Calculated properties

r²SCAN+rVV10 gives CoCrSe4 in C2/m a formation energy of -0.44 eV per atom.
r2SCAN predicts that Sc3NiSi3 in Pnma has a formation energy of -0.87 eV per atom.